HSE06 run on wurtzite GaN (P63mc), Ca on Ga's site next to S on N's site, charge +1, spin 1/2, about Cs symmetry, nucleus: N with 4 Ga at 1.92 to 1.96 Å, 2.86 Å from the atom with the most spin, mean of 2 alike finished: isotropic ¹⁴N hyperfine coupling a = 4.25 MHz, axial ¹⁴N hyperfine coupling b (A∥ = a + 2b) = 3.36 MHz, quadrupole coupling eQVzz/h of ¹⁴N = 0.20 MHz, field-gradient asymmetry η = 0.68, net spin on the atom (in its Voronoi cell) = 0.059 electrons, net s spin on the atom (in its PAW sphere) = 0.002 electrons